DFT results

r2SCAN+rVV10 run on NiTaTe5 (#63) finished: ρ = 7.80 g cm⁻³, E_hull (compound itself excluded from the hull) = -21 meV per atom, cohesive energy per atom = 4.01 eV atom⁻¹, N(E_F) = 0.27 per eV per atom
r2SCAN+U run on CoHfO3 (#148) finished: ρ = 8.20 g cm⁻³, E_hull (compound itself excluded from the hull) = 82 meV per atom
DFT-r2SCAN run on ordered In0.5Al0.5F3 (#148) finished: ρ = 4.25 g cm⁻³, E_hull (compound itself excluded from the hull) = 0 meV per atom, cohesive energy per atom = 4.75 eV atom⁻¹
r2SCAN+U+rVV10 run on K2MnCl5 (P4/mmm) finished: ρ = 2.30 g cm⁻³, E_hull (compound itself excluded from the hull) = 33 meV per atom
DFT-PBE run on RbIF6 (#148) finished: ρ = 3.49 g cm⁻³, E_hull (compound itself excluded from the hull) = -93 meV per atom, cohesive energy per atom = 3.08 eV atom⁻¹
r2SCAN+rVV10 run on bromine(I) fluoride (BrF) (#1) finished: ρ = 3.81 g cm⁻³, cohesive energy per atom = 1.79 eV atom⁻¹
DFT-r2SCAN run on Ag3AsO4 (P-43n) finished: ρ = 6.63 g cm⁻³; vs experimental value: density = 6.657 g/cm³ (298 K)
DFT-PBE run on Sr4Ta2O9 (#164) finished: ρ = 6.05 g cm⁻³, E_hull (compound itself excluded from the hull) = 67 meV per atom, cohesive energy per atom = 6.33 eV atom⁻¹
DFT-PBE run on sodium rhenate(VII) (NaReO4) (#63) finished: ρ = 4.20 g cm⁻³, E_hull (compound itself excluded from the hull) = -197 meV per atom, cohesive energy per atom = 5.45 eV atom⁻¹; vs experimental value: NaReO4 (I41/a): density = 5.39 g/cm³
DFT-r2SCAN run on FeZr2S4 (#8) finished: ρ = 4.36 g cm⁻³, E_hull (compound itself excluded from the hull) = 25 meV per atom, cohesive energy per atom = 5.49 eV atom⁻¹
DFT-PBE run on BaSnAs2 (#122) finished: ρ = 5.19 g cm⁻³, E_hull (compound itself excluded from the hull) = 75 meV per atom, cohesive energy per atom = 3.33 eV atom⁻¹
r2SCAN+rVV10 run on NaBaAs (P4/nmm) finished: ρ = 4.37 g cm⁻³, E_hull (compound itself excluded from the hull) = 23 meV per atom, cohesive energy per atom = 3.20 eV atom⁻¹